Calculated properties

When monoclinic (P21/c) HfO2 with Sc on 6.25% of the cation sites and compensating vacancies on 1.56% of the O sites (clamped to the polar phase's (111) plane at +3% biaxial strain, in its own lowest orientation, one quasi-random Hf30Sc2O63 cell) is calculated with HSE06 on r²SCAN+rVV10 geometries (remark: not checked against measurements), the highest occupied level relative to that of the polar Pca2_1 film, aligned at the anions is -0.18 eV and the CBM relative to the polar Pca21 film's CBM, anion-aligned is -0.06 eV.